{"compound": "H:Si(001)-2×1", "system": "band of the Si-H stretch of SiH bonded to three Si (one mode per cell) at the reacting site after the step BH3(g) + H* → BH2* + H2(g) (at a surface Ge atom next to Si), 2.4 nm² cell", "method": "r2SCAN+rVV10", "remark": "the product may have lower forms", "mean length of the bonds involved in the stretch [Å]": 1.486, "interatomic force constant along the bond axis, from the Cartesian Hessian [eV/Å²]": 16.6}
{"compound": "α-cristobalite SiO2(101) with 4.9 NH2 per nm²", "system": "band of the Si-N stretch of NH2 bonded to Si (mixed with the motion of the slab's own bonds; 7 modes per cell), 1.6 nm² cell", "method": "r2SCAN+rVV10", "remark": "one of several forms of this termination", "mean length of the bonds involved in the stretch [Å]": 1.707, "interatomic force constant along the bond axis, from the Cartesian Hessian [eV/Å²]": 22.6, "fraction of the band's vibrational character from the assigned motion [%]": 69}